{"formula": "2% compressively strained Ag(100)/MgO/MgO/NiO heterostructure", "xc": "VASP (PBE+U)", "electronic work function φ [eV]": 3.66, "energy of ordering (ΔE_order) [meV]": 55.4, "W_sep [J m-2]": 0.343}
{"formula": "Ag(100)/NiO/NiO stack strained by −2%", "xc": "VASP (PBE+U)", "electronic work function φ [eV]": 3.58, "energy of ordering (ΔE_order) [meV]": 49.0, "W_sep [J m-2]": 0.392}